Crystal  Space group  System  Method  D(E) averaged from about 0.4 eV below to about 0.4 eV above EF [states/eV per atom]
Y3Rh4In7  No. 2  -  DFT-r2SCAN  0.528
Ti2BN  No. 63  neutral v_{N}, 32-atom cell  DFT-r2SCAN  0.399
SrLa2InN  No. 123  neutral v_{Sr}, 30-atom cell  DFT-HSE06  0.428
SrCaRh2Ge2  No. 99  Ta_{Ca}, 1 in 4  DFT-r2SCAN  0.505